DFT results

compound, symmetry, case, method, work function [eV]
CaGaN, "P4/nmm, tetragonal", (110) surface, r2SCAN, 3.4